{"compound": "gas-phase oxidative addition WCp2 + PH3 → WH(PH2)Cp2", "method": "ωB97M-V//ωB97X-D3(BJ)", "remark": "this method missed its lab check on transition metals' reaction enthalpies; strong spin-orbit coupling is left out", "ΔHr(T = 298 K) [kJ mol⁻¹]": -161.0, "reaction free energy ΔG at 100 °C and 1 bar [kJ mol⁻¹]": -99.7, "reaction free energy ΔG at 200 °C and 1 bar [kJ mol⁻¹]": -83.5, "reaction free energy ΔG at 300 °C and 1 bar [kJ mol⁻¹]": -67.6, "reaction free energy ΔG at 400 °C and 1 bar [kJ mol⁻¹]": -51.9}
{"compound": "the aqueous cleavage of the Ge-H bond of GeH2(SiH3)-H (a cluster model of SiGe) by HF with H3O⁺", "system": "3 further explicit waters, etchant at 1 mol/L, its parts already together, direct path with no adduct", "method": "DLPNO-CCSD(T)/CBS//B3LYP-D4 plus ωB97M-V/SMD solvation", "remark": "this method missed its lab check; the change with temperature is unreliable; ωB97M-V's barriers for Ge and SiGe are far above those from measured etch rates", "decadic logarithm of the Eyring–Polanyi rate per bond in s⁻¹ at 80 °C with the pre-formed etchant complex at 1 mol dm⁻³": -10.5}
{"compound": "non-crystalline InGaZnO4", "system": "O atom (bonded to 2 In and 1 Ga; 3.48 Å from the defect) at an O vacancy with one H 4.1 Å away (charge -1; as H on metal; the missing O was bonded to 2 Ga and 1 Zn; the metals nearest to the vacant site are In at 2.0 Å, In at 2.1 Å, In at 2.4 Å, Ga at 2.8 Å and Ga at 3.5 Å)", "method": "DFT (r2SCAN)", "remark": "such values missed their lab check; a learned potential made the glass; it may ionize in a larger cell; metals trap two of the electrons, and in HSE06 such forms are almost never as stable as charge +1", "C_Q(¹⁷O) [MHz]": 4.98, "quadrupolar asymmetry parameter ηQ": 0.10}
{"compound": "amorphous oxide of In and Zn in the atomic ratio 2:1", "system": "O atom (bonded to 2 In and 2 Zn; 2.72 Å from the defect) at interstitial H (charge -1; as H on metal; nearest metals Zn at 1.9 Å, In at 2.0 Å, Zn at 2.1 Å, Zn at 2.8 Å and In at 3.3 Å)", "method": "DFT (r2SCAN)", "remark": "not checked against measurements; a learned potential made the glass; usually not the lowest form at this charge; without the cell's charged background, about 0.2 eV higher per unit of positive charge; with the core hole its sign may differ", "initial-state oxygen 1s core-electron binding energy minus its mean value in the film without defects [eV]": -0.24, "initial-state chemical shift of the O 1s XPS binding energy from the same atom's defect-free value [eV]": -0.18}
{"compound": "SiH2CH3 on iPr-amd-precovered Co/Si-terminated CoSi(100) (1.3 iPr-amd/nm²)", "system": "1.56 nm² cell, iPr-amd: N,N'-diisopropylacetamidinate", "method": "optB88-vdW//rev-vdW-DF2", "remark": "the same calculation in rev-vdW-DF2 missed its lab check on clean surfaces; the clean surface's cell may differ in width", "coverage-induced change in adsorption energy from the clean surface (positive if weaker) [eV]": -0.11}
{"compound": "AlN(10-10), with one F on each top Al and one H on each top N", "system": "etch step *Al + *NH + HF(g) + HF(g) → *Al-F + *NH-H + HF(g) (HF splitting its H-F bond over Al and NH, with a second HF as the proton's relay), 0.93 nm² cell", "method": "HSE06-D3(BJ)//r²SCAN+rVV10", "remark": "the product has a lower form", "calculated E_LUMO − E_HOMO of the reacted thin slab (surface states counted, any gas product removed) [eV]": 6.00, "slab HOMO energy vs. vacuum after reaction, with any gas-phase product removed [eV]": -9.05, "lowest unoccupied energy level of the slab relative to vacuum after the reaction step and removal of any gaseous product [eV]": -3.05}
{"compound": "β-gallia", "system": "pair made of substitutional S on the O site and substitutional Li on the Ga site (SO–LiGa), charge +1, spin 1/2, on the Ga site with 4 O at a mean 1.84 Å and the O site with 3 Ga at a mean 1.91 Å, about C1 symmetry, nucleus: Li with 4 O at 1.79 to 2.22 Å, 1 S at 2.47 Å and 1 Ga at 2.50 Å, part of the defect, 2.47 Å from the atom with the most spin", "method": "r²SCAN on HSE06 geometries", "remark": "this charge is never the stable one", "isotropic HFCC of ⁷Li [MHz]": -1.02, "⁷Li dipolar hyperfine coupling T (A∥ = a_iso + 2T) [MHz]": 1.04, "nuclear quadrupole coupling constant of lithium-7 [MHz]": 0.33, "Voronoi spin population of the atom [electrons]": -0.001}
{"compound": "amorphous phase of In-Ga-Zn-O with 1:1:2 cation stoichiometry", "system": "O atom (bonded to 1 Ga and 2 Zn; 2.89 Å from the defect) at an O vacancy (charge +2; the missing O was bonded to 2 Ga and 1 Zn; nearest metals Zn at 2.6 Å, Ga at 2.9 Å, Ga at 3.0 Å, Zn at 3.1 Å and Zn at 3.2 Å)", "method": "HSE06 on r²SCAN geometries", "remark": "such values missed their lab check; a learned potential made the glass; includes a lasting rearrangement of the glass; the sign means little, as η is near 1", "C_Q(¹⁷O) [MHz]": 5.46}
{"compound": "the aqueous oxidation of the Ga-As bond of Ga(OH)2(H2O)-AsH2 (a cluster model of GaAs) by H2O2", "system": "3 further explicit waters, etchant at 1 mol/L, multistep oxidation", "method": "PBE0-D3(BJ)/SMD//B3LYP-D4", "remark": "this method missed its lab check; includes the metal's uptake of water; the metal may hold too few waters", "Gibbs energy of the first transition state relative to the separated reactants (Ga-O forms, Ga-O breaks and 3 H transfers, 25 °C) [kJ/mol]": 32.1, "relative Gibbs energy ΔG of the intermediate (bond uncleaved, incoming non-water group bound to the metal, 25 °C, separated reactants as zero) [kJ mol⁻¹]": -4.1, "Gibbs energy of the second transition state relative to the separated reactants (Ga-O forms, As-O forms, Ga-As breaks and O-O breaks, 25 °C) [kJ/mol]": 90.2}
{"compound": "Ge(100)-(2×1), with one OH and one H on each dimer, and every OH on the same side of the row", "system": "etch step (*Ge)2(*GeH)Ge(OH) + H2O(g) + H2O(g) → (*Ge)(*GeH)Ge(OH)2 + *GeH + H2O(g) (H2O breaking the Ge-Ge back bond, with a second H2O as the proton's relay), at the Ge that starts bonded to O at 1.80, Ge at 2.44, Ge at 2.45 and Ge at 2.52 Å, whose 2.45 Å bond breaks, 1.28 nm² cell", "method": "rev-vdW-DF2//r²SCAN+rVV10", "remark": "r2SCAN+rVV10 missed its lab check on barriers", "ΔE‡ relative to the adsorbed reactants [eV]": 1.86, "ETS (relative to separated reactants) [eV]": 0.48, "E(TS) − E(adsorbed products) [eV]": 0.73}
{"compound": "ordered In0.25Al0.75As", "space_group": "P-43m", "system": "substitutional Sr on the In site (SrIn), an ordered alloy, in the growth that favours it most, with chemical potentials relative to the elements of -2.57 eV for Sr and -0.67 eV for In", "method": "r²SCAN with HSE06 band edges", "remark": "not checked against measurements", "formation energy in the -1 charge state with the Fermi level at the valence band maximum [eV]": 3.48, "formation energy with the Fermi level at midgap [eV]": 2.41}
{"compound": "reaction Ru(EtCp)(dmpd)* → Ru(CH3C(CH2)CHC(CH2)CH2)(EtCp)* + H* on Ru(10-15) precovered with 5.9 NH per nm²", "system": "1.69 nm² cell, dmpd: 2,4-dimethylpentadienyl", "method": "optB88-vdW//rev-vdW-DF2", "remark": "the same calculation in rev-vdW-DF2 missed its lab check on clean surfaces' barriers; the barrier may be far too high, as the path may not begin at the reactant's lowest pose; the layer rearranges into a higher form than its reference, and a lower one may exist; the search may have missed a lower arrangement of the layer", "apparent activation energy relative to the gas-phase reactant [eV]": -0.70}
{"compound": "the gas-phase ion-pair formation e⁻ + CoCp(CO)(OH2) → CoCp(CO)⁻ + H2O⁺ + e⁻", "method": "PBE0-D3(BJ)//ωB97X-D3(BJ)", "remark": "not checked against measurements; a ground state's spin is unsure", "0 K thermochemical limit for the reaction [eV]": 11.86}
{"compound": "amorphous In-Ga-Zn oxide (In:Ga:Zn = 2:3:1)", "system": "Ga atom (bonded to 5 O at 1.81 to 2.06 Å), defect-free, quenched sample 6", "method": "HSE06 on r²SCAN geometries", "remark": "such values missed their lab check; a learned potential made the glass", "C_Q (e²qQ/h) of ⁷¹Ga [MHz]": -38.1}
{"compound": "C_Si with additional H in the near-interface region of SiO2/4H-SiC(11-20)", "system": "2.3 Å into the 4H-SiC from interface 1", "method": "DFT (r2SCAN)", "remark": "one site in one model; its depth differs with its charge; not checked against measurements", "binding energy (bound if positive) versus interstitial H at a depth of 6.8 Å in 4H-SiC, Fermi energy at the VBM of 4H-SiC [eV]": 1.71}
{"compound": "periclase (magnesia)", "system": "substitutional Co on the Mg site (CoMg), charge -1, spin 1, about Oh symmetry, nucleus: Co with 6 O at 2.21 Å, part of the defect and with the most spin", "method": "DD-PBE0 on HSE06 geometries", "Voronoi spin population of the atom [electrons]": 1.919}
{"compound": "two-dimensional MoS2 monolayer", "system": "one impact of a neutral 5 eV O atom, incident along the normal, aimed at a point 0.1 Å from the highest Mo atom, on a line that passes 1.77 Å from S at the top and 1.80 Å from S at the top, slab at 0 K, at the moment of the greatest force on the projectile", "method": "r²SCAN molecular dynamics", "remark": "one trajectory, not a mean", "force on the bombarding species [eV/Å]": 18.5, "distance from the impinging particle to its closest sulfur neighbor [angstrom]": 1.29, "projectile depth d below the host's uppermost atom (d < 0 above it) [angstrom]": -1.16}
{"compound": "tantalum hemicarbide", "space_group": "P-3m1", "system": "substitutional vanadium on the Ta site", "method": "PBEsol on r²SCAN geometries", "remark": "not checked against measurements", "defect formation energy of dissolved V, chemical potentials fixed by bulk V and bulk Ta [eV]": 0.51}
{"compound": "gaseous SiF(NH2)2", "system": "name: diamidofluorosilicon", "method": "binary-encounter-Bethe (BEB) theory on G0W0 levels//ωB97X-D3(BJ)", "remark": "not checked against measurements", "electron energy E_max at peak ionization cross section [eV]": 81}
{"compound": "monoclinic HfO2", "space_group": "P21/c", "system": "W on Hf's site next to a vacancy of Hf, net spin 1 μB at charge -1 and 0 μB at charge -2", "method": "DFT (r2SCAN)", "remark": "one charge is never the lowest (negative U); this method missed its lab check", "double acceptor level (-/2-) above Ev [eV]": 0.74, "double acceptor level (-/2-) below Ec [eV]": 3.84}
{"compound": "Cr at the Σ3 (112)[1-10] symmetric tilt grain boundary in fcc Cu", "system": "substituting for Cu 3.2 Å from the boundary plane, one solute atom per 0.63 nm²", "method": "DFT (r2SCAN)", "remark": "this method missed its lab check", "dopant or impurity segregation energy, bulk Cu substitutional site as zero (negative if trapped) [eV]": -0.16}
{"compound": "(100) LiF", "system": "ligand transfer F* + SiI4 → I* + SiFI3, which hands I to a top Li atom (originally bonded to 5 F), 1.18 nm² cell", "method": "transition-state theory on RPBE//r²SCAN+rVV10", "remark": "r2SCAN+rVV10 missed its lab check on barriers", "log10 of the gas-surface reaction rate per open site in s⁻¹ at 1 Torr and 150 °C, gas phase as the initial state": -17.2, "log10 of the gas-surface reaction rate per open site in s⁻¹ at 1 Torr and 250 °C, gas phase as the initial state": -13.9, "log10 of the gas-surface reaction rate per open site in s⁻¹ at 1 Torr and 350 °C, gas phase as the initial state": -11.6}
{"compound": "the reactant complex of the gas-phase ligand exchange RuHF4 + AlH3 → RuH2F3 + AlH2F", "system": "quartet", "method": "ωB97X-V", "length of the additional F-Al bond between the two reactants [angstrom]": 1.86, "order of the additional fluorine-aluminum bond between the two reacting species from Mayer analysis": 0.55, "total Hirshfeld charge of the reactant 1 fragment [e]": -0.14, "α minus β electron population on the first reactant's atoms": 2.03}
{"compound": "monoclinic zirconium oxide", "system": "pair made of substitutional Hf on the Zr site and substitutional F on the O site (HfZr–FO), charge 0, spin 1/2, on the O site with 3 Zr at a mean 2.09 Å, about C1 symmetry, nucleus: O with 4 Zr at 2.14 to 2.28 Å, 2.21 Å from the atom with the most spin", "method": "hybrid DFT (HSE06)", "a_iso(¹⁷O) [MHz]": 1.38, "electron–nuclear dipolar coupling constant T for ¹⁷O (A∥ = A_iso + 2T) [MHz]": -6.10, "quadrupolar coupling constant χ of oxygen-17 [MHz]": -0.46, "electric field gradient asymmetry parameter": 0.68, "Voronoi spin population of the atom [electrons]": 0.070, "integrated p spin density inside the atomic PAW sphere [electrons]": 0.014}
{"compound": "t-phase HfO2 (space group P42/nmc) with 3.12 cation% Si and 3.12 cation% Sn", "system": "stress-free, one quasi-random Hf30SiSnO64 cell", "method": "DFT (PBEsol)", "remark": "the same calculation in r2SCAN+rVV10 missed its lab check; the tetragonal cell is distorted, and is tetragonal only on average", "energy relative to the polar o-phase (Pca2_1) [meV per formula unit]": 18.0}
{"compound": "α-cristobalite SiO2(101) with 4.9 single silanols per nm²", "system": "reaction O-Mg(C5H5)* + N2H4 → O-Mg(NHNH2)* + CpH (co-reactant's ligand exchange; following O-H* + MgCp2 → O-Mg(C5H5)* + CpH; the grafted Mg is bonded to one O and one OH of the surface), 1.63 nm² cell", "method": "rev-vdW-DF2//r²SCAN+rVV10", "remark": "not checked against measurements", "reactant Ead (negative for exothermic adsorption) [eV]": -1.07, "energy of reaction ΔEr at the most favourable site studied (reactants and products both separated) [eV]": 1.06}
{"compound": "Sb-doped 2H-MoSe2 (P63/mmc, 6.25% of Se sites substituted, 2.0×10²¹ cm⁻³)", "system": "bulk layered crystal, periodic array of neutral dopants, at the undoped r2SCAN+rVV10 lattice", "method": "r²SCAN on r²SCAN+rVV10 geometries", "remark": "not checked against measurements", "change in Fermi level penetration into the valence band caused by the spin–orbit interaction (undoped host, rigid-band model, matched hole concentration) [eV]": -0.015}
{"compound": "near-interface V_O, SiO2 on Si-strained Si0.75Ge0.25(110)", "system": "0.3 Å into the amorphous SiO2 from interface 1, at a site bonded to 2 Si", "method": "DFT (r2SCAN)", "remark": "one site in one model; includes a wider rearrangement of the stack; the same calculation in HSE06 missed its lab check", "defect effective U parameter centered on charge state 0 [eV]": 4.24, "defect effective U parameter centered on charge state -1 [eV]": -1.50}
{"compound": "Y_Nb in a-NbN", "system": "mean over sites", "method": "PBEsol on r²SCAN geometries", "remark": "not checked against measurements; a learned potential made the glass; sites were chosen for an easy hop of the host's atom", "binding energy to a neighboring Nb vacancy (positive = attractive) [eV]": 0.45, "hopping barrier to a neighbouring vacant Nb site [eV]": 0.69, "Ea(vacancy hop) − Ea(Nb self-hop), from barrier difference minus vacancy binding [eV]": -1.29}
{"compound": "the aqueous cleavage of the Ge-N bond of GeF3-NH2 (a cluster model of the oxidised surface of a nitride of Ge) by HF2⁻", "system": "3 further explicit waters, etchant at 1 mol/L, associative path", "method": "PBE0-D3(BJ)/SMD//B3LYP-D4", "remark": "this method missed its lab check; another path, with a much lower barrier, may be taken instead", "largest free energy barrier at 25 °C measured from the reactants or any preceding minimum [kJ mol⁻¹]": 68.5, "log10 of the reaction rate per bond in 1/s from the Eyring equation at 25 °C with 1 M etchant": 0.8}
{"compound": "elementary step Al(CH3)2Cl* → Al(CH3)2* + Cl* on CoAl(110) (Al/Co termination, CO precoverage 6.6 nm⁻²)", "system": "0.91 nm² cell", "method": "RPBE//rev-vdW-DF2", "remark": "the reactant is unbound in this method, so this means little", "activation energy (Ea) relative to the adsorbed reactant state [eV]": 0.80}
{"compound": "unsupported (100) slab of rutile GeO2 (space group P42/mnm) containing 6 cation layers", "system": "2×2 cell, with 3 H2O taken up on each face per 51 Å² cell", "method": "one-shot HSE06 on r²SCAN+rVV10 orbitals and geometries", "remark": "not checked against measurements; sensitive to the arrangement of H; the k-mesh can miss a band edge", "χ (bulk CBM, two-surface average) [eV]": 4.00}